Simulation summary

Task: estimate the DFT-HSE06 result for neutral antisite selenium on the tellurium sublattice (SeTe) in Pb2SnSe2Te [P3m1, trigonal] (periodic cell with 24 atoms).
Answer: average outward displacement of the defect's nearest neighbors -0.078 Å and largest displacement of a host atom 0.143 Å